{"compound": "GaN", "system": "pair made of a Sc-on-Ga substitution and a Fe-on-Ga substitution, charge +1, spin 2, about C1 symmetry, nucleus: Ga with 4 N at 1.92 to 1.97 Å, 3.24 Å from the atom with the most spin", "method": "r2SCAN on HSE06 geometries", "remark": "the isotropic part lacks core polarization; in a test radical the isotropic part was over 25% off the all-electron value", "⁶⁹Ga isotropic hyperfine coupling [MHz]": 16.9, "dipolar hyperfine coupling T(⁶⁹Ga) (A∥ = A_iso + 2T) [MHz]": 1.86}
{"compound": "monoclinic Ga₂O₃", "system": "pair made of a Li-on-Ga substitution and a Hf-on-Ga substitution, charge 0, spin 1/2, on the Ga site with 6 O at a mean 2.00 Å and the Ga site with 6 O at a mean 2.00 Å, about C1 symmetry, nucleus: Ga with 4 O at 1.80 to 1.88 Å, 3.3 Å from the atom with the most spin", "method": "HSE06 hybrid DFT", "remark": "the isotropic part lacks core polarization", "⁶⁹Ga isotropic hyperfine coupling [MHz]": -6.01, "dipolar hyperfine coupling T(⁶⁹Ga) (A∥ = A_iso + 2T) [MHz]": 0.46}
{"compound": "GaAs", "system": "pair made of an O-on-As substitution and Ga on the As site, charge 0, spin 1/2, about C1 symmetry, nucleus: Ga with 1 Ga at 2.37 Å and 3 As at 2.46 to 2.48 Å, 2.37 Å from the atom with the most spin", "method": "HSE06 hybrid DFT", "remark": "rough, as it's sensitive to the k-mesh; the isotropic part lacks core polarization", "⁶⁹Ga isotropic hyperfine coupling [MHz]": -65.0, "dipolar hyperfine coupling T(⁶⁹Ga) (A∥ = A_iso + 2T) [MHz]": -1.04}